H interstitial defect in amorphous Ga₂O₃, average over samples by HSE06 (relaxed in HSE06) + transition-state theory with r2SCAN prefactors (remark: a learned potential made the glass; the activation energy is too high, to judge by measurements) → log10 of the defect's diffusivity in cm²/s (charge +1, at 100 °C) -18.2, log10 of the defect's diffusivity in cm²/s (charge +1, at 200 °C) -14.7, log10 of the defect's diffusivity in cm²/s (charge +1, at 300 °C) -12.4, log10 of the defect's diffusivity in cm²/s (charge +1, at 400 °C) -10.8
Ge(110), with one H on each top Ge atom, etch step F2(g) → F (on a further Ge) + F (on a further H), with the surface's Ge-Ge and Ge-H parted, which frees HF, with the surface's Ge-Ge formed (the first reaction of F2 near the Ge-Ge back bond of (*Ge)(*GeH)GeF2; once the site has reacted with 1 HF), 1.36 nm² cell by transition-state theory on rev-vdW-DF2//r2SCAN+rVV10 (remark: r2SCAN+rVV10 missed its lab check on barriers; another bond may react more easily; the saddle may be that of another motion) → log10 of the rate of crossing the barrier in s⁻¹ (from the gas at 1 Torr, per free site, 250 °C) 4.9, log10 of the rate of crossing the barrier in s⁻¹ (from the gas at 1 Torr, per free site, 600 °C) 4.7
Pt_4/ML-MoTe₂ (ML = monolayer), most stable configuration found, no reaction with the surface by rev-vdW-DF2 (remark: the same calculation in r2SCAN+rVV10 missed its lab check; the program warned about an electronic state) → binding energy per atom against free atoms (positive if bound) 4.06 eV
amorphous ternary oxide containing indium and gallium in a mole ratio of 1 to 1, O atom (bonded to 1 In and 2 Ga at 1.83 to 2.09 Å), pristine, quenched model 8 by HSE06 on r2SCAN geometries (remark: such values missed their lab check; a learned potential made the glass) → quadrupole coupling C_Q of ¹⁷O 5.98 MHz
α-cristobalite SiO₂(101) surface with 4.9 single silanol groups per nm², band of the antisymmetric N-C stretch of CH2 bonded to C and N (mixed with the rock of CH3 bonded to C; 3 modes per cell) at the reacting site after the step O-H* + Hf(NEt2)4 → O-Hf(NEt2)3* + HNEt2, slab model with a cell area of 1.6 nm² by PBEsol (remark: not checked against measurements; the product may have lower forms; rough, from few k-points) → infrared intensity (per cell, summed over both in-plane directions) 100 km/mol
amorphous In-Ga-Zn oxide (In:Ga:Zn = 10:1:1), O atom (bonded to 3 In and 1 Zn; 2.76 Å from the defect) at an O vacancy holding one H (charge -1; as H on metal; the missing O was bonded to 4 In; nearest metals In at 2.0 Å, In at 2.0 Å, In at 2.5 Å, In at 2.5 Å and Zn at 3.4 Å) by LAK on r2SCAN geometries (remark: such values missed their lab check; a learned potential made the glass; it may ionize in a larger cell; metals trap two of the electrons, and in HSE06 such forms are almost never as stable as charge +1) → quadrupole coupling C_Q of ¹⁷O -2.74 MHz
HfO₂ in the antipolar Pbca structure, dual-substituted on the cation sublattice with 6.25% La and 6.25% Ta, film constrained in plane to the (001) net of the polar phase, biaxially strained by -2%, own lowest-energy orientation, alloy modeled by one Hf₂₈La₂Ta₂O₆₄ SQS by r2SCAN+rVV10 → effective coordination number of O 3.3, mean bond length of O 2.132 Å
amorphous ternary oxide containing indium and zinc in a mole ratio of 2 to 1, O atom (bonded to 3 In and 1 Zn at 2.08 to 2.50 Å), pristine, quenched model 5 by HSE06 on r2SCAN geometries (remark: such values missed their lab check; a learned potential made the glass) → quadrupole coupling C_Q of ¹⁷O 3.67 MHz
α-Al₂O₃ (space group R-3c, #167), Ca_Al–N_O pair, charge +1, spin 1/2, about C1 symmetry, nucleus: O with 4 Al at 1.82 to 2.02 Å, 2.71 Å from the atom with the most spin by PBEsol on HSE06 geometries (remark: this charge is never the stable one) → isotropic ¹⁷O hyperfine coupling a -3.80 MHz, axial ¹⁷O hyperfine coupling b (A∥ = a + 2b) -4.28 MHz, quadrupole coupling eQVzz/h of ¹⁷O 2.54 MHz, net spin on the atom (in its Voronoi cell) 0.026 electrons
surface reaction IrF₆* → IrF₅* + F* over IrSi(011), Si-terminated, axes b < a < c, with a preadsorbed Si density of 7.6 per nm², periodic surface cell of 1.57 square nanometres by RPBE//rev-vdW-DF2 (remark: the surface itself rearranges; an adsorbed state may be short-lived; it may split as it lands; further bonds break past the saddle) → activation barrier from the adsorbed reactant 0.09 eV
reaction Rh(C2H4)2(acac)* → Rh(CH3C(O)CHC(CH2)O)(C2H4)2* + H* on Rh(211) precovered with 5.6 Al per nm², 1.78 nm² cell, acac: acetylacetonate by rev-vdW-DF2 → C-H distance in the transition state (breaking bond) 1.47 Å, magnitude of the transition state's imaginary frequency (rigid slab) 901 cm-1, net Bader charge on the adsorbate in the transition state -1.51 e, zero-point correction to the forward barrier -0.21 eV
GaAs, point defect Ni_Ga, uncharged, 3 unpaired e⁻ by r2SCAN → displacement of Ni from the lattice site 0.02 Å
Nb atom dissolved interstitially in amorphous Ru₅₀Zr₅₀, initial guess: largest voids, structure relaxed, mean across sites by PBEsol on r2SCAN geometries (remark: not checked against measurements; a learned potential made the glass) → solution energy (against bulk Nb) 0.54 eV
polar orthorhombic Hf₀.₅Zr₀.₅O₂ (space group Pca2₁), film orientation (011), +1% biaxial strain, Hf₁₆Zr₁₆O₆₄ simulation cell, one quasi-random structure by r2SCAN+rVV10 → mean polar displacement of the anions from their fluorite sites 0.279 Å
HCOOH on pristine TiN(111) with an outermost Ti layer, adsorbed without dissociation, 1.08/nm² by rev-vdW-DF2 (remark: may include a change of the slab's magnetic state; at best metastable, as a reacted form is lower in r2SCAN+rVV10) → shortest bond from adsorbate C to surface Ti 2.14 Å
amorphous ternary oxide containing gallium and zinc in a mole ratio of 2 to 1, O atom (neighbours Ga at 1.88 Å (which has 4 O), Zn at 2.01 Å (4 O), Zn at 2.03 Å (4 O), Zn at 2.03 Å (4 O)), defect-free quenched configuration #4, spectral broadening 1 eV, measured ZnO peak used as the energy calibration standard by r2SCAN with a full core hole (remark: such values missed their lab check; a learned potential made the glass) → onset of the O K-edge absorption (where the cross-section reaches 0.25 Mb) 532.98 eV, centroid of the O K-edge absorption (over 528 to 548 eV) 538.37 eV, peak energy of the O K-edge absorption (1st of 3 peaks) 534.9 eV, peak energy of the O K-edge absorption (2nd of 3 peaks) 538.5 eV, peak energy of the O K-edge absorption (3rd of 3 peaks) 544.2 eV